- RhCo4Al5 [P4/mmm]: DFT-PBEsol V/N 11.6 Å³/atom
- WSO2 [Cmmm]: DFT-PBEsol V/N 18.3 Å³/atom
- RuFe2Al3 [P4/mmm]: SevenNet-l3i5 (machine-learned potential) V/N 12.3 Å³/atom
- GeScGaTe4 [I-4]: MS1 V/N 35.9 Å³/atom